{"formula": "NbCrSi(10-10) surface", "sg": "No. 189", "case": "11.4 Å thick film", "xc": "DFT (r2SCAN)", "computed band gap [eV]": 0.00}
{"formula": "CaAl2Si2-type BaMg2As2(11-20) surface", "case": "8.9 Å thick film", "xc": "DFT (LDA)", "ionization potential [eV]": 3.95}
{"formula": "Li2UBr6", "sg": "C2/m", "case": "(110) surface, 11.3 Å film", "xc": "N12", "electron affinity (EA) [eV]": 4.91}
{"formula": "VNi2Te3", "sg": "No. 11", "case": "2D sheet, 2-layer slab", "xc": "HSE06+D3(BJ)", "N(E) within ~0.2 eV of EF [states/eV per atom]": 0.299}
{"formula": "ScV4Al8", "sg": "No. 139", "case": "Zn substitutional on Al (Zn_Al) (10-fold site), 1 out of 16", "xc": "DFT (r2SCAN)", "substitution energy E_sub [eV]": 0.67}
{"formula": "In7AlAs8", "sg": "No. 25", "case": "neutral missing In atom (VIn) (site 4 of 5), simulation box of 32 atoms", "xc": "SCAN+rVV10", "computed E_LUMO − E_HOMO [eV]": 0.000}
{"formula": "Rh6SnSb", "sg": "Fm-3m", "xc": "hybrid DFT (HSE06)", "N(E) within ~0.4 eV of EF [states/eV per atom]": 0.523}
{"formula": "AgAlO2", "sg": "I-42d", "xc": "hybrid DFT (HSE06)", "unit cell dimension a [angstrom]": 4.988, "lattice parameter c [angstrom]": 8.195, "density [g/cm^3]": 5.435, "average distance from each atom to its closest neighbor [angstrom]": 1.923, "shortest interatomic distance [angstrom]": 1.761}
{"formula": "FeSi-type PtAl", "xc": "HSEsol", "N(E) within ~0.4 eV of EF [states/eV per atom]": 0.172}
{"formula": "CaYIr", "case": "slab cut parallel to the (110) plane, approx. thickness 7 Å, La instead of the outermost Ca", "xc": "vdW-DF2", "work function Φ [eV]": 2.63}
{"formula": "NaBa3RuO6", "sg": "No. 167", "case": "K substitutional on Ba (KBa), 1 out of 12", "xc": "DFT (PBEsol)", "remark": "not the ground state", "total spin magnetic moment of the cell [Bohr magnetons]": 11, "maximum site-projected spin moment [Bohr magnetons]": 1.466}
{"formula": "IrPd2Te6", "sg": "P-31m", "xc": "r2SCAN+SOC", "N(E) within ~0.2 eV of EF [states/eV per atom]": 0.361}